First-principles data

Calculations on Pt(MeCp)Me3 adsorbed on TiN(111), with a full layer of O in the places of the next N, and H on one O in three (adsorbed as the whole molecule, 1.08 per square nanometre) with r2SCAN+rVV10 (remark: an idealized termination) yield a deformation energy of the surface of 0.01 eV, a deformation energy of the adsorbate of 0.05 eV, an interaction energy of the deformed adsorbate and surface of -0.94 eV and a nonlocal dispersion term of the adsorption energy of -0.59 eV.

Calculations on the aqueous conversion of [WO3(OH)]⁻ (tetrahedral, singlet) to [WO2(OH)3(H2O)]⁻ (octahedral, singlet) (H₂O(l) used to balance the equation) with ωB97M-V/SMD//B3LYP-D4 with no outer waters (remark: not checked against measurements) yield a standard Gibbs energy change at 25 °C of 30.1 kJ/mol.

With r2SCAN+rVV10, we obtain for one CO2 molecule in densified amorphous SiO2 (at one cell's lowest site, centred 3.02 Å from the nearest atom of the undisturbed glass, closest contact O to O 2.68 Å) (remark: not checked against measurements; the glass is a bond-switching model) a solution energy (from the free gas, negative if bound) of -0.32 eV and a zero-point correction to the solution energy of 0.04 eV.

Calculations on CH3CH2C(O)CCHC adsorbed on the Mo(110) surface with rev-vdW-DF2 yield a shortest bond from adsorbate C to surface Mo of 2.01 Å, a shortest bond from adsorbate O to surface Mo of 2.13 Å, a longest C-C bond length within the adsorbate of 1.53 Å and a C-O bond length within the adsorbate of 1.38 Å.

With harmonic transition-state theory on r2SCAN+rVV10//rev-vdW-DF2, we obtain for the elementary step CH3CH2CH2CH2* + * → CH3CH2CH2CH* + H* on Ru(10-15) (remark: the same calculation in rev-vdW-DF2 missed its lab check on barriers) a log10 of the forward rate constant in s⁻¹ (200 °C) of 8.7, a log10 of the forward rate constant in s⁻¹ (300 °C) of 9.5, a log10 of the forward rate constant in s⁻¹ (400 °C) of 10.0 and a log10 of the backward rate constant in s⁻¹ (300 °C, per site at unit coverages) of 6.6.

With scalar-relativistic Hartree-Fock, we obtain for an isolated pair of neutral Sn and I atoms (lowest electronic state found, spin-unrestricted) (remark: unlike r2SCAN's) a net number of unpaired spins (0.8 Å apart) of 5.

Calculations on a free-standing (100) film of 2 cation layers cut from body-centred tetragonal (P42/mnm) AlN (orientation given in the axes of a 5.3 × 5.3 × 3.1 Å cell, both faces clean) with r2SCAN+rVV10 (remark: not checked against measurements; the film left that phase as it relaxed, and what it became depends on the search) yield a mean bond length in cation layer 1 (counted from the surface, mean of both faces) of 1.788 Å.

Calculations on Nb_Ti in anatase titanium dioxide in I41/amd (chemical potentials referenced to the elemental phases) with HSE06 (remark: a hybrid suits this metal reservoir poorly; not checked against measurements) yield a formation energy with Fermi level in mid gap of -0.31 eV, a most stable charge with Fermi level in mid gap of 1 e and a formation energy with Fermi level at valence band top (charge +1) of -2.15 eV.

Calculations on one NH3 molecule in a-SiN:H with 20 at.% H (Si44N62H26 model) (closest guest–host pair H···N at 1.76 Å, in one cell's bottleneck, bounded by a ring of 6 Si plus 6 N and centred 0.63 Å from the nearest atom of the glass without the guest) with r2SCAN on r2SCAN+rVV10 geometries (remark: not checked against measurements; the glass is a bond-switching model; for the intact gas, which may also react with the glass) yield a barrier to permeation (highest point of the easiest path through the glass, relative to the free gas) of 1.88 eV and a barrier to diffusion (highest point of the easiest path through the glass, relative to the lowest site) of 2.45 eV.

With r2SCAN+rVV10, we obtain for a free-standing (110) film of 7 cation layers cut from cubic (fluorite, Fm-3m) CeO2 (bare) (remark: not checked against measurements) a mean bond length in cation layer 1 (counted from the surface, mean of both faces) of 2.274 Å, a mean bond length in cation layer 2 (counted from the surface, mean of both faces) of 2.352 Å, a mean bond length in cation layer 3 (counted from the surface, mean of both faces) of 2.348 Å and a mean bond length in cation layer 4 (counted from the surface, mean of both faces) of 2.353 Å.

Calculations on the Rb–Rb pair (neutral atoms, isolated) (head-on impact, CM-frame energies, lowest electronic state obtained) with scalar-relativistic MP2 (remark: not checked against measurements) yield a distance of closest approach (at 1 eV) of 2.670 Å, a distance of closest approach (at 3 eV) of 2.315 Å, a distance of closest approach (at 10 eV) of 1.928 Å, a distance of closest approach (at 30 eV) of 1.575 Å, a distance of closest approach (at 100 eV) of 1.202 Å and a distance of closest approach (at 300 eV) of 0.894 Å.

With r2SCAN+rVV10//rev-vdW-DF2, we obtain for CHC_ads → CH_ads + C_ads on Ni2Si(100) (δ phase, Ni surface termination, Miller indices for b < a < c) (remark: the same calculation in rev-vdW-DF2 missed its lab check) an activation barrier from the adsorbed reactant of 1.79 eV.

Calculations on H2O2 oxidation of the Si–H bond of the Si model cluster Si(SiH3)2F–H in water (extra explicit H2O: 3, etchant: 1 mol/L, reaction type: multistep oxidation) with ωB97M-V/SMD//B3LYP-D4 (remark: this method missed its lab check) yield an electronic energy of the reactant complex relative to the separated reactants of -32.2 kJ/mol, an electronic energy of the first transition state relative to the separated reactants (Si-O forms and H transfer) of -7.7 kJ/mol, an electronic energy of the intermediate relative to the separated reactants (adduct) of -8.2 kJ/mol, an electronic energy of the second transition state relative to the separated reactants (H-O forms, Si-H breaks and O-O breaks) of 57.9 kJ/mol and an electronic energy of the product complex relative to the separated reactants of -478.1 kJ/mol.

Calculations on the F dopant at the O site of amorphous In-Zn-O with cation ratio In:Zn = 1:2 (fourfold oxygen site, bonds before substitution 1.92, 1.99 and 2.06 Å to Zn and 2.28 Å to In, ε_F at the CBM, ½F2 and ½O2 as references) with r²SCAN (remark: a learned potential made the glass; not checked against measurements; one site in one model; includes a lasting rearrangement of the glass) yield a formation energy (charge +1) of -1.57 eV.

Calculations on an O atom (bonded to 3 In and 1 Zn; to 3 In and 2 Zn without the defect; 3.13 Å from the defect) at an O vacancy (charge +2; the missing O was bonded to 4 In; nearest metals In at 2.1 Å, In at 2.3 Å, In at 2.6 Å, In at 2.7 Å and Zn at 3.0 Å) in amorphous In-Zn oxide (In:Zn = 1:1) with LAK on r2SCAN geometries (remark: such values missed their lab check; a learned potential made the glass; includes a lasting rearrangement of the glass) yield a quadrupole coupling C_Q of ¹⁷O of 2.64 MHz.

Calculations on O vacancy with 2 added F atoms near the monoclinic HfO2(001)/amorphous SiO2 interface (located in the monoclinic-phase HfO2, 0.2 Å off interface #1) with HSE06 (remark: one site in one model; includes a wider rearrangement of the stack; not checked against measurements) yield a binding energy (positive if bound) relative to 2 separate atoms of interstitial F 4.7 Å into the amorphous SiO2 (Fermi level at the CBM of monoclinic HfO2) of 1.28 eV.